compound	system	method	remark	¹¹⁵In NQCC (C_Q) [MHz]
low-density a-InGaZnO₄ (ρ = 5.53 g/cm³)	In atom (bonded to 6 O at 2.11 to 2.23 Å), defect-free, quenched sample 3	LAK on r²SCAN geometries	such values missed their lab check, which had only other elements; a learned potential made the glass	193